DFT results

Crystal & Space group & System & Theory & net spin moment [μB per atom] \\
\hline
TiTa2Se4(110) & No. 12 & film thickness 13.1 Å & r2SCAN & 0.21 \\
Pt6Ni2Al(100) & No. 12 & film thickness 8.1 Å & N12 & 0.23 \\
Sc5CoAg4(110) & No. 123 & film thickness 9.2 Å & HSE06 & 0.05 \\
KCeSe4 & P4/nbm & - & PBEsol & 0.16 \\